- fcc Au, (111) face, t_film = 4.7 Å: CHGNet 0.3.0 (machine-learned potential) E_surf 0.35 J/m2 [experiment: Au (fcc, Fm-3m): mean surface energy 1.4 J/m² (solid surface tension)]
- Al2AsGa3P4 in Imm2, #44, (100) face, t_film = 5.9 Å: HSE06@PBE calculated min. direct gap 1.398 eV
- CoFe7 in Im-3m, #229, neutral missing Fe atom (V_Fe) (next to 2 Co and 6 Fe), Fe-rich environment, 32 atoms per supercell: DFT-PBE formation energy E_f 2.33 eV
- marcasite-type FeSe2 in Pnnm, #58: DFT-PBE calculated largest energy gap near the Fermi level 0.446 eV, calculated energy gap between occupied and unoccupied states 0.446 eV [experiment: band gap 0.9 eV]
- Co2PtSi6 in P-3m1, (10-10) surface, 13.2 Å film: DFT-r2SCAN (remark: doubtful: it includes the strain energy of another functional's geometry) E_surf 1.78 J/m2
- MoNbS4 in Cm, #8, two-dimensional (2D) nanosheet, 1L: PET-MAD-S 1.6 (machine-learned potential) (remark: doubtful: it includes the strain energy of another functional's geometry) E_form -1.11 eV atom⁻¹
- D019 Ti3Sn in P63/mmc: DFT-PBEsol density of states N(E) averaged over approximately E_F ± 0.2 eV 1.025 states/eV per atom
- AlGa3In2N6 in C2/m, #12: r2SCAN+D3(BJ) (remark: doubtful: the cell and its end members may not have kept one structure) alloy formation enthalpy from the R-3m parent compounds InGaN2 and AlGaN2 52.25 meV atom⁻¹
- CdHgS2 in R3m, #160, (11-20) face, t_film = 6.3 Å: DFT-PBEsol (remark: doubtful: it includes the strain energy of another functional's geometry) E_surf 0.35 J/m2
- AlN, (110) slab, approx. thickness 11 Å, Ga instead of the outermost Al: DFT-PBEsol conduction band minimum below the vacuum level 3.59 eV
- Ti2Ni2GeSi in P21/m: DFT-PBE a-axis lattice constant 6.213 Å, lattice parameter b 3.705 Å, unit-cell parameter c 7.109 Å, calculated density 6.370 g cm⁻³, average nearest-neighbor distance ⟨d_NN⟩ 2.423 Å, interaxial angle β in the conventional cell 90.53 deg
- MnCoPdNi in Pmm2, (110) surface, 4.2 Å film: revPBE work function 4.50 eV
- BN2Na3 in P21/c, #14, neutral N self-interstitial (N_i), supercell size: 24 atoms: DFT-PBEsol calculated largest energy gap near the Fermi level 0.770 eV, calculated energy gap between occupied and unoccupied states 0.770 eV
- As6GaIn5 in Cm, #8: DFT-PBE a-axis lattice constant 7.489 Å, lattice parameter b 12.97 Å, unit-cell parameter c 7.488 Å, calculated density 5.292 g cm⁻³, average nearest-neighbor distance ⟨d_NN⟩ 2.600 Å, interaxial angle β in the conventional cell 109.5 deg
- Hf2Zr2CN3 in R-3m, O substituting for N (next to 3 Hf and 3 Zr), 1 in 12: MACE-MPA-0 (machine-learned potential) energy of substitution -1.53 eV
- GeSn in P21/m, #11, neutral missing Ge atom (V_Ge) (next to 4 Sn), Sn-rich environment, 24 atoms per supercell: DFT-PBE formation energy E_f 1.27 eV
- L10 FeNi: DFT (LDA) density of states N(E) averaged over approximately E_F ± 0.2 eV 0.719 states/eV per atom, average Fermi velocity 4.047 10⁵ m/s, electron spin polarization in an energy window around E_F -21.56 %, largest atomic spin magnetic moment 2.434 Bohr magnetons [experiment: Fe0.5Ni0.5 (alloy, Fm-3m): ordered moment 2.6 μB (for Fe, neutron diffraction and magnetometry)]
- PtZnZr2 in P4mm, #99: DFT-r2SCAN (remark: doubtful: it includes the strain energy of another functional's geometry) E_form -0.61 eV atom⁻¹
- AlN2Y in P3m1, #156, (11-20) face, t_film = 3.4 Å: DFT-PBEsol conduction band minimum below the vacuum level 2.07 eV
- B2NP in R3m, #160, (11-20) face, t_film = 10.1 Å: DFT-PBEsol work function 4.82 eV
- Al2AsSb in Cm, #8, (010) face, t_film = 7.9 Å: PET-OMat-S (machine-learned potential) E_surf 0.39 J/m2
- As2Cl2NbV in P2/m, #10, Ru at the Nb position (Ru_Nb), 1 in every 4 substituted: DFT-r2SCAN density of states N(E) averaged over approximately E_F ± 0.4 eV 0.402 states/eV per atom, total spin magnetic moment of the cell 0.000 Bohr magnetons, largest atomic spin magnetic moment 1.600 Bohr magnetons
- NbO4V in I41md, #109, (110) face, t_film = 7.0 Å: r2SCAN+rVV10 ionization potential 5.39 eV
- S5Se3Sn4 in P3m1, #156, Ta at the Sn position (Ta_Sn) (site 2 of 4), 8.33% Ta doping: PBE+D3(BJ) a-axis lattice constant 3.727 Å, unit-cell parameter c 23.61 Å, mean dopant–neighbour distance over the 6 closest atoms 2.484 Å, relative variation of the volume per atom -0.273 %